Simulation summary

With r²SCAN, we obtain for Ta6NbWC4N4 (space group Fmm2, orthorhombic) an average DOS within approximately ±0.4 eV of the Fermi level of 0.427 states/eV per atom and an energy of mixing ΔE_mix (reference states: Ta3NbC2N2 and Ta3WC2N2, both in space group Pmm2) of -2.120 meV atom⁻¹.